r2SCAN+rVV10 gives a bilayer of WSSe (S-W-Se from the bottom) on WSSe (Se-W-S from the bottom) with its upper layer shifted 5/12 of the cell's long diagonal from AbA AbA stacking (under a vertical pressure of 4 GPa, sites lettered from the bottom, anions in capitals, AbA BcB is at 1/3) (remark: not checked against measurements) a stacking energy (enthalpy) relative to AbA BcB of 20.76 meV per unit cell, a van der Waals gap (distance between facing atomic planes) of 2.814 Å and a potential step (top vacuum minus bottom vacuum) of -79.2 mV.